Crystal, System, Method, Remark, Optical effective mass along c (undoped host with as many electrons in rigid bands) [m_e], Optical effective mass perpendicular to c (undoped host with as many electrons in rigid bands) [m_e]
"B-doped InGaZnO₄ (R3m, 25% of Zn sites substituted, 3.1×10²¹ cm⁻³)", "crystal with Ga and Zn in separate layers, periodic array of neutral dopants, at the undoped r2SCAN lattice, site symmetry m, no spin-orbit coupling", LAK on r2SCAN geometries, "the same calculation in HSE06 missed its lab check; the host is distorted throughout the cell; another form is close in energy, and other methods may prefer it", 0.960, 0.555